Simulation summary

- Mg(XeF$_{2}$)$_{2}$(BF$_{4}$)$_{2}$ (Fdd2, #43): r2SCAN, static, by perturbation theory powder-averaged static SHG coefficient 0.35 pm/V, static SHG d$_{max}$ (parallel polarizations) 0.61 pm/V
- Pb$_{3}$CrO$_{6}$(1 0 $\bar{1}$) surface (P$\bar{1}$, #2), no spin: r2SCAN ionization energy 6.18 eV
- RbAgCdTe$_{2}$ (I$\bar{4}$m2, #119): HSE06+D3 enthalpy of formation -0.67 eV per atom
- cubic nickelous oxide, temperature: 300: Boltzmann equation in the hybrid HSE06 (remark: without scattering by spins) Tr(κ$_{ph}$)/3 at 300 K at the HSE06 level 40.0 W m-1 K-1, lowest principal lattice thermal conductivity (LTC) at 300 K from an HSE06 phonon BTE calculation 40.03 W m-1 K-1, κ$_{ph}$ anisotropy ratio (max/min, 300 K, HSE06-BTE) 1.00; vs measured: thermal conductivity = 20 W/(m K) (ceramic, 300 K, 11.5% porosity)